DFT results

At the r²SCAN level, the MgLaPd2Ge2(10-10) surface (P-3m1, No. 164) (15.0 Å slab) shows a work function Φ of 4.38 eV.
At the vdW-DF2 level, a film with its surfaces parallel to the (0001) planes of Co3Zn2Ge2 (around 13 Å in thickness, indices relative to the ordered structure's axes, outermost Zn exchanged for Ag) shows a work function Φ of 4.45 eV.
At the HSE level, the Ca2Au3Zn6(10-10) surface (P-62m, No. 189) (13.2 Å slab) shows a work function Φ of 3.72 eV.
According to HSE, the Sc2Zn3Al(10-10) surface (P6_3/mmc, No. 194) (9.1 Å slab) has a work function Φ of 3.49 eV.
According to r²SCAN, a (100) film of Ta3V2C5 (about 9 Å thick ({211} on the underlying cubic axes), with Nb for the outermost Ta) has a work function Φ of 4.03 eV.
At the GGA-PBEsol level, the NbZnGa(100) surface (P4/nmm, No. 129) (9.2 Å slab) shows a work function Φ of 4.45 eV.
At the GGA-PBEsol level, the Ir8Pt(101) surface (I4/mmm, No. 139) (10.4 Å slab) shows a work function Φ of 5.36 eV.
At the GGA-PBEsol level, the (100) surface of MoRu4Al3 (I4/mmm) (10.6 Å film) shows a work function Φ of 4.94 eV.